First-principles data

TbScGe [I4/mmm] by r2SCAN → vibrational free energy at 50 K 25 meV per atom, vibrational free energy at 100 K 21 meV per atom, vibrational free energy at 200 K -2 meV per atom, vibrational free energy at 298 K -35 meV per atom, vibrational free energy at 600 K -181 meV per atom, vibrational free energy at 1000 K -435 meV per atom
ZrTi$_{2}$Ni$_{4}$Sb$_{4}$ [I$\bar{4}$2m] by r2SCAN with spin–orbit coupling (remark: The undoped crystal's own electrons and holes change the coefficient by 10 μV/K or more up to 10¹⁸ per cm³ at 600 K and up to 10¹⁹ at 900 K, and the second set's often at heavier doping and lower temperature too. Those values, of which some even have their sign reversed, hang on the gap, and on giving electrons and holes the same relaxation time. HSE06 gives these bands a gap of 0.92 eV) → Seebeck coefficient at zero doping and T = 600 K -120 μV/K, Seebeck coefficient at zero doping and T = 900 K -146 μV/K
Ba$_{2}$AlNbO$_{6}$ [Fm$\bar{3}$m] by r2SCAN → electronic part of the relative permittivity (ε$_{el}$) 4.53, ε$_{0}$ − ε$_{∞}$ 23.5, real part of the refractive index 2.13, birefringence δ 0.000, electronic zero-frequency reflectivity R(0) 0.130, electronic part of the polarisability (α$_{el}$) 16.4 Å³ per formula unit
BaGaGeH [P3m1], holes by HSE06 with spin–orbit coupling → largest ratio of power factor to scattering time at 300 K 7.1 ×10¹⁰ W/(m K² s), largest ratio of power factor to scattering time at 600 K 30 ×10¹⁰ W/(m K² s), largest ratio of power factor to scattering time at 900 K 63 ×10¹⁰ W/(m K² s)
o-TbMnO$_{3}$ by r2SCAN+U → maximum phonon frequency 667 cm-1, highest zone-center longitudinal optical phonon frequency 667 cm-1, average phonon frequency 335 cm-1, Debye temperature Θ$_{D}$ based on the mean phonon frequency ⟨ω⟩ 642 K, widest gap in the phonon density of states 0 cm-1, zero-point vibrational energy (ZPVE) 62.3 meV per atom
BaVO$_{3}$ [P1] by r2SCAN+U → Ba root mean square displacement (1D RMSD) at 298 K 0.080 Å, V root mean square displacement (1D RMSD) at 298 K 0.070 Å, O root mean square displacement (1D RMSD) at 298 K 0.082 Å
BaS$_{3}$ [P2$_{1}$2$_{1}$2], electrons by HSE06 with spin–orbit coupling → Seebeck coefficient (1e+18 cm⁻³ doping, 900 K) -588 μV/K, Seebeck coefficient (1e+19 cm⁻³ doping, 900 K) -391 μV/K, Seebeck coefficient (1e+20 cm⁻³ doping, 900 K) -205 μV/K, Seebeck coefficient (1e+21 cm⁻³ doping, 900 K) -87 μV/K
SrAu$_{2}$GeS$_{4}$ [I222] by r2SCAN and r2SCAN+rVV10 → refractive index for light polarized along the a axis 2.670, index of refraction for b-polarized light 2.367, refractive index for light polarized along the c axis 2.492
orthorhombic CuS, holes by HSE06 with spin–orbit coupling → largest ratio of power factor to scattering time at 300 K 0.69 ×10¹⁰ W/(m K² s), largest ratio of power factor to scattering time at 600 K 2.9 ×10¹⁰ W/(m K² s), largest ratio of power factor to scattering time at 900 K 7.2 ×10¹⁰ W/(m K² s)
CuRhO2 [P63/mmc] by r2SCAN → constant-volume specific heat capacity at 298 K 0.374 J g⁻¹ K⁻¹
CsNdHgSe$_{3}$ [Cmcm], 300 K by r2SCAN+rVV10 → upper cut-off frequency enclosing 50% of the integrated spectral thermal conductivity κ(ω) for 100 nm grains 35 cm-1, upper cut-off frequency enclosing 90% of the integrated spectral thermal conductivity κ(ω) for 100 nm grains 91 cm-1
BaYCuCoO$_{5}$ [P4mm] by r2SCAN+U → vibrational free energy at 50 K 55 meV per atom, vibrational free energy at 100 K 53 meV per atom, vibrational free energy at 200 K 42 meV per atom, vibrational free energy at 298 K 22 meV per atom, vibrational free energy at 600 K -75 meV per atom, vibrational free energy at 1000 K -262 meV per atom
Ba2ScInS5 [Cmc21], at 300 K by r2SCAN+rVV10 → median v$_{g}$ (heat carriers, lowest-κ direction) 1.7 km s⁻¹, median lifetime of phonons carrying heat along the worst-conducting direction 18 ps
ZrNi$_{2}$P$_{2}$ [I4/mmm] by r2SCAN → Zr root mean square displacement (1D RMSD) at 0 K 0.040 Å, Ni root mean square displacement (1D RMSD) at 0 K 0.044 Å, P root mean square displacement (1D RMSD) at 0 K 0.045 Å
CsCl-type AuZn by r2SCAN → superconducting pairing gap 0.22 meV, spread in the pairing gap Δ 69 %, London magnetic penetration depth 27 nm, coherence length 870 nm, phonon-enhanced Sommerfeld coefficient 1.9 mJ/(K² mol of formula units), N(E$_{F}$) for both spins 0.23 per eV per atom
Ba$_{4}$HfO$_{6}$ [R$\bar{3}$c], electrons by HSE06 with spin–orbit coupling → largest ratio of power factor to scattering time at 300 K 7.6 ×10¹⁰ W/(m K² s), largest ratio of power factor to scattering time at 600 K 15 ×10¹⁰ W/(m K² s), largest ratio of power factor to scattering time at 900 K 19 ×10¹⁰ W/(m K² s)
La(CN2)F [P21/m] by r2SCAN → wavenumber of the most intense infrared band 2038 cm-1, integrated molar absorption coefficient of the strongest IR band 4253 km/mol, total infrared absorption intensity 5840 km/mol, highest polar longitudinal optical phonon frequency 2182 cm-1
ZnAl$_{2}$TeSe$_{3}$ [P1] by r2SCAN (remark: signs depend on the cell's orientation) → frequency-doubling coefficient d$_{16}$ -0.59 pm/V, frequency-doubling coefficient d$_{22}$ 0.39 pm/V, frequency-doubling coefficient d$_{23}$ -0.29 pm/V, frequency-doubling coefficient d$_{12}$ -0.24 pm/V
Sr$_{3}$MgNb$_{2}$O$_{9}$ [P$\bar{3}$m1] by r2SCAN (remark: has imaginary modes) → most negative phonon frequency -134 cm-1, maximum phonon frequency 861 cm-1, highest zone-center longitudinal optical phonon frequency 857 cm-1
AgCd2AlTe4 [I-42m] by r2SCAN and r2SCAN+rVV10 (remark: signs depend on the cell's orientation) → linear EO (Pockels) coefficient r$_{41}$ 5.14 pm/V, linear EO (Pockels) coefficient r$_{63}$ 4.45 pm/V
cubic AgCl6Cs2In, electrons as charge carriers by HSE06 with spin–orbit coupling → Seebeck coefficient (1e+18 cm⁻³ doping, 900 K) -480 μV/K, Seebeck coefficient (1e+19 cm⁻³ doping, 900 K) -285 μV/K, Seebeck coefficient (1e+20 cm⁻³ doping, 900 K) -115 μV/K
CaMg$_{2}$F$_{6}$ [C2/m], 600 K by r2SCAN → lattice thermal conductivity along the a axis 2.4 W/(m K), lattice thermal conductivity along the b axis 3.5 W/(m K), LTC along the c-axis 2.4 W/(m K)
ordered AgIn$_{0.5}$Ga$_{0.5}$TeSe [C2], electrons by r2SCAN with spin–orbit coupling (remark: The undoped crystal's own electrons and holes change the coefficient by 10 μV/K or more up to 10¹⁸ per cm³ at 900 K, and the second set's often at heavier doping and lower temperature too. Those values hang on the gap, and on giving electrons and holes the same relaxation time. r2SCAN usually makes a gap too narrow. HSE06 gives these bands a gap of 0.99 eV) → Seebeck coefficient (1e+18 cm⁻³ doping, 600 K) -272 μV/K, Seebeck coefficient (1e+19 cm⁻³ doping, 600 K) -115 μV/K
In$_{7}$Te$_{10}$ [R32], 600 K by r2SCAN+rVV10 → lattice contribution to the thermal conductivity along a within one grain of size 100 nm 0.21 W/(m K), single-grain lattice thermal conductivity κ$_{l}$ (b axis, 100 nm grain) 0.21 W/(m K), single-grain lattice thermal conductivity κ$_{l}$ (c axis, 100 nm grain) 0.32 W/(m K)